Compound	System	Functional	Remark	Result
the reaction TiCpCl3* + AlCl2* → TiCpCl2* + AlCl3* on Al-terminated Al3Ti(110)	-	harmonic transition-state theory on RPBE//rev-vdW-DF2	the path may rise further; only an estimate, as no saddle converged	200 °C forward rate constant per site at unit coverages, log10(k/s⁻¹) 8.5; 300 °C forward rate constant per site at unit coverages, log10(k/s⁻¹) 9.2; 400 °C forward rate constant per site at unit coverages, log10(k/s⁻¹) 9.6; log10 of the reverse rate constant in s⁻¹ at 300 °C, per site at unit coverages 5.6
F atom transfer from adsorbed PF2 to the Al-terminated RuAl(100) surface, leaving PF*	-	harmonic transition-state theory on r²SCAN+rVV10//rev-vdW-DF2	the same calculation in rev-vdW-DF2 missed its lab check on barriers; further bonds break past the saddle	lg(k_fwd/s⁻¹) at 200 °C 10.4; lg(k_fwd/s⁻¹) at 300 °C 10.7; lg(k_fwd/s⁻¹) at 400 °C 11.0; log10 of the reverse rate constant in s⁻¹ at 300 °C, per site at unit coverages -3.0
the reaction OH* → H* + O* on Si-terminated NbSi2(10-12)	-	harmonic transition-state theory on RPBE//rev-vdW-DF2	-	lg(k_fwd/s⁻¹) at 200 °C 4.5; lg(k_fwd/s⁻¹) at 300 °C 6.0; lg(k_fwd/s⁻¹) at 400 °C 7.1
N2H4* dissociation to NH2NH* + H* on F/Mo(110) with 7.1 F atoms/nm²	simulation cell of 1.12 nm² in the surface plane	harmonic transition-state theory on rev-vdW-DF2	this method missed its lab check on clean surfaces' barriers; the layer rearranges into a higher form than its reference, and a lower one may exist	lg(k_fwd/s⁻¹) at 200 °C 5.3; lg(k_fwd/s⁻¹) at 300 °C 6.7; lg(k_fwd/s⁻¹) at 400 °C 7.7; log10 of the reverse rate constant in s⁻¹ at 300 °C, per site at unit coverages -0.1
reaction of adsorbed MoO2(NH2)Cl2 with adsorbed H to produce adsorbed MoO2(NH2)Cl and HCl on the Mo/N-terminated (001) surface of β-Mo2N	-	harmonic transition-state theory on optB88-vdW//rev-vdW-DF2	the same calculation in rev-vdW-DF2 missed its lab check on barriers; close to its periodic image, so may depend on the cell's size; only an estimate, as no saddle converged	200 °C forward rate constant per site at unit coverages, log10(k/s⁻¹) -3.7; 300 °C forward rate constant per site at unit coverages, log10(k/s⁻¹) -0.5; 400 °C forward rate constant per site at unit coverages, log10(k/s⁻¹) 1.7; log10 of the reverse rate constant in s⁻¹ at 300 °C, per site at unit coverages 5.9
dissociation of adsorbed SiCl2F into adsorbed SiCl2 and adsorbed F on the Si-terminated (021) surface of C49-TiSi2 (indexed with a < c < b)	-	harmonic transition-state theory on r²SCAN+rVV10//rev-vdW-DF2	the same calculation in rev-vdW-DF2 missed its lab check on barriers	lg(k_fwd/s⁻¹) at 200 °C 2.7; lg(k_fwd/s⁻¹) at 300 °C 4.4; lg(k_fwd/s⁻¹) at 400 °C 5.7; log10 of the reverse rate constant in s⁻¹ at 300 °C, per site at unit coverages 3.9
CH3C(a) → CH3(a) + C(a) on the tungsten (110) surface	-	harmonic transition-state theory on r²SCAN+rVV10//rev-vdW-DF2	the same calculation in rev-vdW-DF2 missed its lab check on barriers	lg(k_fwd/s⁻¹) at 200 °C -5.5; lg(k_fwd/s⁻¹) at 300 °C -2.3; lg(k_fwd/s⁻¹) at 400 °C 0.0; log10 of the reverse rate constant in s⁻¹ at 300 °C, per site at unit coverages -3.3
H atom transfer from adsorbed CH3C(CH2)NCH to the Si-terminated CoSi2(111) surface, leaving CH2C(CH2)NCH*	-	harmonic transition-state theory on r²SCAN+rVV10//rev-vdW-DF2	the same calculation in rev-vdW-DF2 missed its lab check on barriers	lg(k_fwd/s⁻¹) at 200 °C 1.3; lg(k_fwd/s⁻¹) at 300 °C 3.1; lg(k_fwd/s⁻¹) at 400 °C 4.4; log10 of the reverse rate constant in s⁻¹ at 300 °C, per site at unit coverages 3.0
surface dissociation step H2(ad) → 2 H(ad) on ruthenium(10-15)	-	harmonic transition-state theory on optB88-vdW//rev-vdW-DF2	the same calculation in rev-vdW-DF2 missed its lab check on barriers; it probably has a faster way to split	lg(k_fwd/s⁻¹) at 200 °C 12.1; lg(k_fwd/s⁻¹) at 300 °C 12.3; lg(k_fwd/s⁻¹) at 400 °C 12.4; log10 of the reverse rate constant in s⁻¹ at 300 °C, per site at unit coverages 7.0; log10 of the reaction probability per incident gas molecule at 300 °C 0.0
reaction H2* → 2 H* on Al-terminated γ-TiAl(110)	-	harmonic transition-state theory on r²SCAN+rVV10//rev-vdW-DF2	the same calculation in rev-vdW-DF2 missed its lab check on barriers; a lower path, on which other bonds change too, may exist; the slab's lower magnetic state isn't used	lg(k_fwd/s⁻¹) at 200 °C 1.6; lg(k_fwd/s⁻¹) at 300 °C 3.0; lg(k_fwd/s⁻¹) at 400 °C 4.0; log10 of the reverse rate constant in s⁻¹ at 300 °C, per site at unit coverages -4.5; log10 of the reaction probability per incident gas molecule at 300 °C -8.7
formation of Al(N(CH3)2)3Cl* and RhCl2* from Al(N(CH3)2)3* and RhCl3* on the Al/Rh termination of RhAl(110)	-	harmonic transition-state theory on r²SCAN+rVV10//rev-vdW-DF2	the same calculation in rev-vdW-DF2 missed its lab check on barriers; only an estimate, as no saddle converged	200 °C forward rate constant per site at unit coverages, log10(k/s⁻¹) 7.7; 300 °C forward rate constant per site at unit coverages, log10(k/s⁻¹) 8.4; 400 °C forward rate constant per site at unit coverages, log10(k/s⁻¹) 8.8; log10 of the reverse rate constant in s⁻¹ at 300 °C, per site at unit coverages 4.0
the reaction SiH2OH* → SiH2* + OH* on Si-terminated tetragonal WSi2(112)	-	harmonic transition-state theory on rev-vdW-DF2	this method missed its lab check on barriers	lg(k_fwd/s⁻¹) at 200 °C 12.2; lg(k_fwd/s⁻¹) at 300 °C 12.3; lg(k_fwd/s⁻¹) at 400 °C 12.4; log10 of the reverse rate constant in s⁻¹ at 300 °C, per site at unit coverages 8.4
SiHF* → SiH* + F* on Ir(111)	-	harmonic transition-state theory on r²SCAN+rVV10//rev-vdW-DF2	the same calculation in rev-vdW-DF2 missed its lab check on barriers	lg(k_fwd/s⁻¹) at 200 °C 0.5; lg(k_fwd/s⁻¹) at 300 °C 2.6; lg(k_fwd/s⁻¹) at 400 °C 4.0; log10 of the reverse rate constant in s⁻¹ at 300 °C, per site at unit coverages 11.8
the reaction CCHCHCCHC(C)O* → CCHCHCCHCO* + C* on Rh(211)	-	harmonic transition-state theory on rev-vdW-DF2	this method missed its lab check on barriers	lg(k_fwd/s⁻¹) at 200 °C 7.3; lg(k_fwd/s⁻¹) at 300 °C 8.4; lg(k_fwd/s⁻¹) at 400 °C 9.2; log10 of the reverse rate constant in s⁻¹ at 300 °C, per site at unit coverages 0.7
reaction Ti(CH3CH(CH3)O)* + H* → Ti* + CH3CH(CH3)OH* on N/Ti-terminated TiN(100)	-	harmonic transition-state theory on RPBE//rev-vdW-DF2	the saddle is only one stage's, and another may be higher; DFT didn't follow the whole path	200 °C forward rate constant per site at unit coverages, log10(k/s⁻¹) -3.8; 300 °C forward rate constant per site at unit coverages, log10(k/s⁻¹) -0.9; 400 °C forward rate constant per site at unit coverages, log10(k/s⁻¹) 1.1; log10 of the reverse rate constant in s⁻¹ at 300 °C, per site at unit coverages 12.7
the reaction SiH2I2* → SiH2I* + I* on Si-terminated TiSi(210) (axes b < c < a)	-	harmonic transition-state theory on optB88-vdW//rev-vdW-DF2	the same calculation in rev-vdW-DF2 missed its lab check on barriers; it probably has a faster way to split; no saddle, as the path falls straight to the products	lg(k_fwd/s⁻¹) at 200 °C 13.0; lg(k_fwd/s⁻¹) at 300 °C 12.9; lg(k_fwd/s⁻¹) at 400 °C 12.9; log10 of the reverse rate constant in s⁻¹ at 300 °C, per site at unit coverages 9.6; log10 of the reaction probability per incident gas molecule at 300 °C 0.0
Si3H8* dissociation to SiH3SiH2SiH2* + H* on Si-terminated PtSi(011) (cell axes ordered b < a < c)	-	harmonic transition-state theory on optB88-vdW//rev-vdW-DF2	the same calculation in rev-vdW-DF2 missed its lab check on barriers	lg(k_fwd/s⁻¹) at 200 °C 8.2; lg(k_fwd/s⁻¹) at 300 °C 8.9; lg(k_fwd/s⁻¹) at 400 °C 9.3; log10 of the reverse rate constant in s⁻¹ at 300 °C, per site at unit coverages -1.8; log10 of the reaction probability per incident gas molecule at 300 °C -2.7
Cl atom transfer from adsorbed SiBrCl2 to the Si-terminated Mo3Si(110) surface, leaving SiBrCl*	-	harmonic transition-state theory on optB88-vdW//rev-vdW-DF2	the same calculation in rev-vdW-DF2 missed its lab check on barriers	lg(k_fwd/s⁻¹) at 200 °C 9.3; lg(k_fwd/s⁻¹) at 300 °C 9.9; lg(k_fwd/s⁻¹) at 400 °C 10.4; log10 of the reverse rate constant in s⁻¹ at 300 °C, per site at unit coverages 11.1
the reaction Ta(CH3)2(NH2)Cl2* → Ta(CH3)(NH2)Cl2* + CH3* on N-terminated ε-TaN(10-11)	-	harmonic transition-state theory on r²SCAN+rVV10//rev-vdW-DF2	the same calculation in rev-vdW-DF2 missed its lab check on barriers	lg(k_fwd/s⁻¹) at 200 °C 9.4; lg(k_fwd/s⁻¹) at 300 °C 10.1; lg(k_fwd/s⁻¹) at 400 °C 10.6; log10 of the reverse rate constant in s⁻¹ at 300 °C, per site at unit coverages -0.5
amidine formation on Cu(111) via Me-amd(ad) + N2H4(ad) → HMe-amd(ad) + NH2NH(ad)	HMe-amd: N,N'-dimethylacetamidine, Me-amd: N,N'-dimethylacetamidinate	harmonic transition-state theory on optB88-vdW//rev-vdW-DF2	the same calculation in rev-vdW-DF2 missed its lab check on barriers	200 °C forward rate constant per site at unit coverages, log10(k/s⁻¹) 7.4; 300 °C forward rate constant per site at unit coverages, log10(k/s⁻¹) 8.0; 400 °C forward rate constant per site at unit coverages, log10(k/s⁻¹) 8.4; log10 of the reverse rate constant in s⁻¹ at 300 °C, per site at unit coverages 9.8
decomposition SiN(CH3)2* ⟶ N(CH3)2* + Si* over Si-terminated NiSi2(111)	-	harmonic transition-state theory on rev-vdW-DF2	this method missed its lab check on barriers	lg(k_fwd/s⁻¹) at 200 °C 6.8; lg(k_fwd/s⁻¹) at 300 °C 7.9; lg(k_fwd/s⁻¹) at 400 °C 8.7; log10 of the reverse rate constant in s⁻¹ at 300 °C, per site at unit coverages 5.8
reaction CH2OH(a) → CHOH(a) + H(a) on RhSi(011) in the MnP structure with Si termination (axes b < a < c)	-	harmonic transition-state theory on RPBE//rev-vdW-DF2	-	lg(k_fwd/s⁻¹) at 200 °C 3.0; lg(k_fwd/s⁻¹) at 300 °C 4.7; lg(k_fwd/s⁻¹) at 400 °C 5.9; log10 of the reverse rate constant in s⁻¹ at 300 °C, per site at unit coverages 9.2
bond scission in CHC* to give CH* and C* on a δ-Ni2Si(100) slab terminated by Ni atoms (bulk cell with b < a < c)	-	harmonic transition-state theory on optB88-vdW//rev-vdW-DF2	the same calculation in rev-vdW-DF2 missed its lab check on barriers	lg(k_fwd/s⁻¹) at 200 °C -8.6; lg(k_fwd/s⁻¹) at 300 °C -4.9; lg(k_fwd/s⁻¹) at 400 °C -2.3; log10 of the reverse rate constant in s⁻¹ at 300 °C, per site at unit coverages 3.8
the reaction Si3H8* → SiH3SiHSiH3* + H* on Si-terminated tetragonal MoSi2(112)	-	harmonic transition-state theory on optB88-vdW//rev-vdW-DF2	the same calculation in rev-vdW-DF2 missed its lab check on barriers	lg(k_fwd/s⁻¹) at 200 °C 7.7; lg(k_fwd/s⁻¹) at 300 °C 8.5; lg(k_fwd/s⁻¹) at 400 °C 9.0; log10 of the reverse rate constant in s⁻¹ at 300 °C, per site at unit coverages -1.6; log10 of the reaction probability per incident gas molecule at 300 °C -2.6
dissociation of adsorbed AlH(CH3)Cl into adsorbed AlH(CH3) and Cl on the Al/Co-terminated CoAl(110) surface	-	harmonic transition-state theory on rev-vdW-DF2	this method missed its lab check on barriers	lg(k_fwd/s⁻¹) at 200 °C 11.9; lg(k_fwd/s⁻¹) at 300 °C 12.0; lg(k_fwd/s⁻¹) at 400 °C 12.0; log10 of the reverse rate constant in s⁻¹ at 300 °C, per site at unit coverages 9.0; log10 of the reaction probability per incident gas molecule at 300 °C 0.0
*Si2H6 + *Cl → *SiH3SiH2 + *HCl on the mixed Co/Si-terminated CoSi(100) surface	-	harmonic transition-state theory on r²SCAN+rVV10//rev-vdW-DF2	the same calculation in rev-vdW-DF2 missed its lab check on barriers; the slab's lower magnetic state isn't used	200 °C forward rate constant per site at unit coverages, log10(k/s⁻¹) 4.1; 300 °C forward rate constant per site at unit coverages, log10(k/s⁻¹) 5.6; 400 °C forward rate constant per site at unit coverages, log10(k/s⁻¹) 6.7; log10 of the reverse rate constant in s⁻¹ at 300 °C, per site at unit coverages 9.3
dissociation of adsorbed PH2 into adsorbed PH and H on the Al/Ir-terminated IrAl(110) surface	-	harmonic transition-state theory on RPBE//rev-vdW-DF2	the saddle is mainly another motion than the bond's breaking	lg(k_fwd/s⁻¹) at 200 °C 6.0; lg(k_fwd/s⁻¹) at 300 °C 7.3; lg(k_fwd/s⁻¹) at 400 °C 8.2; log10 of the reverse rate constant in s⁻¹ at 300 °C, per site at unit coverages 5.7
Al(Me-amd)Cl* + Cl* formation from Al(Me-amd)Cl2* on the Al/Ni-terminated (110) facet of NiAl	Me-amd: N,N'-dimethylacetamidinate	harmonic transition-state theory on r²SCAN+rVV10//rev-vdW-DF2	the same calculation in rev-vdW-DF2 missed its lab check on barriers; the saddle has no imaginary mode on a rigid slab; close to its periodic image, so may depend on the cell's size; DFT didn't follow the whole path	lg(k_fwd/s⁻¹) at 200 °C 11.6; lg(k_fwd/s⁻¹) at 300 °C 11.9; lg(k_fwd/s⁻¹) at 400 °C 12.2; log10 of the reverse rate constant in s⁻¹ at 300 °C, per site at unit coverages 12.2; log10 of the reaction probability per incident gas molecule at 300 °C 0.0
the reaction Al(CH3CH(CH2)CH3)I2* → AlI2* + CH3CH(CH2)CH3* on Al-terminated θ-CuAl2(001)	-	harmonic transition-state theory on optB88-vdW//rev-vdW-DF2	the same calculation in rev-vdW-DF2 missed its lab check on barriers	lg(k_fwd/s⁻¹) at 200 °C 2.5; lg(k_fwd/s⁻¹) at 300 °C 4.2; lg(k_fwd/s⁻¹) at 400 °C 5.5; log10 of the reverse rate constant in s⁻¹ at 300 °C, per site at unit coverages 5.3; log10 of the reaction probability per incident gas molecule at 300 °C 0.0
elementary step CCCC* → CCC* + C* on TaSi2(10-12) with Si termination	-	harmonic transition-state theory on optB88-vdW//rev-vdW-DF2	the same calculation in rev-vdW-DF2 missed its lab check on barriers; the surface itself rearranges	lg(k_fwd/s⁻¹) at 200 °C -3.2; lg(k_fwd/s⁻¹) at 300 °C -0.3; lg(k_fwd/s⁻¹) at 400 °C 1.8
hydrogen loss from adsorbed CHNH (CHNH* → HCN* + H*) on the Ni/Si-terminated NiSi(010) slab with bulk axes b < a < c	-	harmonic transition-state theory on optB88-vdW//rev-vdW-DF2	the same calculation in rev-vdW-DF2 missed its lab check on barriers	lg(k_fwd/s⁻¹) at 200 °C 1.6; lg(k_fwd/s⁻¹) at 300 °C 3.6; lg(k_fwd/s⁻¹) at 400 °C 5.0; log10 of the reverse rate constant in s⁻¹ at 300 °C, per site at unit coverages 4.4
the reaction Al(C2H5)(Cp)* → Al(C2H5)* + (Cp)* on Al-terminated Al3Ta(110)	-	harmonic transition-state theory on rev-vdW-DF2	this method missed its lab check on barriers; the saddle has no imaginary mode on a rigid slab	lg(k_fwd/s⁻¹) at 200 °C 9.6; lg(k_fwd/s⁻¹) at 300 °C 10.1; lg(k_fwd/s⁻¹) at 400 °C 10.5; log10 of the reverse rate constant in s⁻¹ at 300 °C, per site at unit coverages 10.3